Calculated properties

a collision-limit estimate on CCSD(T)//PBE0-D3(BJ) predicts that the gas-phase reaction V(tBu)Cl3 → VCl3 + tBu (remark: not checked against measurements; the program warned about an electronic state) has a log10(k∞,max/s⁻¹) at 200 °C of -0.6, a log10(k∞,max/s⁻¹) at 300 °C of 2.9 and a log10(k∞,max/s⁻¹) at 400 °C of 5.4. a collision-limit estimate on CCSD(T)//PBE0-D3(BJ) predicts that the gas-phase reaction TiMe(OMe)3 → Ti(OMe)3 + Me (remark: not checked against measurements) has a log10(k∞,max/s⁻¹) at 200 °C of -7.8, a log10(k∞,max/s⁻¹) at 300 °C of -3.2 and a log10(k∞,max/s⁻¹) at 400 °C of 0.1. a collision-limit estimate on PBE0-D3(BJ) gives the gas-phase reaction LaCp2(SiH3) → LaCp2 + SiH3 (remark: not checked against measurements) a log10(k∞,max/s⁻¹) at 200 °C of -9.0, a log10(k∞,max/s⁻¹) at 300 °C of -4.2 and a log10(k∞,max/s⁻¹) at 400 °C of -0.9. a collision-limit estimate on CCSD(T)//PBE0-D3(BJ) gives the gas-phase reaction LaCp2Ph → LaCp2 + Ph (remark: not checked against measurements; a large T1 diagnostic) a log10(k∞,max/s⁻¹) at 200 °C of -17.5, a log10(k∞,max/s⁻¹) at 300 °C of -11.0 and a log10(k∞,max/s⁻¹) at 400 °C of -6.4. a collision-limit estimate on r2SCAN-D4//PBE0-D3(BJ) predicts that the gas-phase reaction Hf(OMe)3(OSiMe3) → Hf(OMe)3 + OSiMe3 (remark: not checked against measurements) has a log10(k∞,max/s⁻¹) at 200 °C of -39.7, a log10(k∞,max/s⁻¹) at 300 °C of -29.2 and a log10(k∞,max/s⁻¹) at 400 °C of -21.7. a collision-limit estimate on ωB97M-V//PBE0-D3(BJ) gives the gas-phase reaction In(SiH3)Cl2 → In(SiH3)Cl + Cl (remark: not checked against measurements) a log10(k∞,max/s⁻¹) at 200 °C of -25.5, a log10(k∞,max/s⁻¹) at 300 °C of -18.1 and a log10(k∞,max/s⁻¹) at 400 °C of -12.8. a collision-limit estimate on CCSD(T)//PBE0-D3(BJ) predicts that the gas-phase reaction BCl2(O2CH) → BCl2 + O2CH (remark: not checked against measurements; a large T1 diagnostic; the program warned about an electronic state) has a log10(k∞,max/s⁻¹) at 200 °C of -41.5, a log10(k∞,max/s⁻¹) at 300 °C of -31.0 and a log10(k∞,max/s⁻¹) at 400 °C of -23.6. a collision-limit estimate on r2SCAN-D4//PBE0-D3(BJ) predicts that the gas-phase reaction TiI(OMe)3 → Ti(OMe)3 + I (remark: not checked against measurements) has a log10(k∞,max/s⁻¹) at 200 °C of -15.4, a log10(k∞,max/s⁻¹) at 300 °C of -9.6 and a log10(k∞,max/s⁻¹) at 400 °C of -5.6. a collision-limit estimate on CCSD(T)//PBE0-D3(BJ) predicts that the gas-phase reaction Ti(iPr)(OMe)3 → Ti(OMe)3 + iPr (remark: not checked against measurements) has a log10(k∞,max/s⁻¹) at 200 °C of -4.1, a log10(k∞,max/s⁻¹) at 300 °C of 0.1 and a log10(k∞,max/s⁻¹) at 400 °C of 3.1. a collision-limit estimate on r2SCAN-D4//PBE0-D3(BJ) predicts that the gas-phase reaction YCl3(py) → YCl3 + pyridine (py: pyridine) (remark: not checked against measurements) has a log10(k∞,max/s⁻¹) at 200 °C of 0.9. a collision-limit estimate on CCSD(T)//PBE0-D3(BJ) predicts that the gas-phase reaction Mn(OAc)2 → Mn(OAc) + OAc (remark: not checked against measurements; the program warned about an electronic state) has a log10(k∞,max/s⁻¹) at 200 °C of -34.0, a log10(k∞,max/s⁻¹) at 300 °C of -24.8 and a log10(k∞,max/s⁻¹) at 400 °C of -18.3.